DFT results

r2SCAN+rVV10 run on La8Ge3Se4S (R-3m) finished: mean atoms-in-molecules (AIM) basin volume for La = 23.6 Å³, mean atoms-in-molecules (AIM) basin volume for Ge = 35.7 Å³, mean atoms-in-molecules (AIM) basin volume for Se = 34.3 Å³, mean atoms-in-molecules (AIM) basin volume for S = 30.5 Å³
r2SCAN+rVV10 run on C28H46Li2N4 (P-1) finished: cell volume per atom = 8.4 Å³/atom
r2SCAN+rVV10 run on Rb3ErSc2S6 (C2/m) finished: Rb 4p orbital occupancy per atom = 6.0, occupied Rb 4p band center relative to the valence band maximum = -10.49 eV, Er 5d orbital occupancy per atom = 1.8, Sc 3d orbital occupancy per atom = 1.5, S 3p orbital occupancy per atom = 5.0, occupied S 3p band center relative to the valence band maximum = -1.70 eV
r2SCAN+U run on Ba2Mn(AsO4)2 (P-1) finished: separation of the two highest valence bands in the VBM spin channel = 1.13 eV